First-principles data

aqueous [Ag(C2H8N2)2]⁺, roughly tetrahedral, singlet, ligand bound by 4 amine N; ligand, in any protonation state: ethylenediamine; B3LYP-D4/C-PCM with no outer waters; nitrogen–hydrogen bond length for the most positive hydrogen: 1.020 Å; zero-point vibrational energy: 592.8 kJ mol⁻¹; Ag coordination number: 4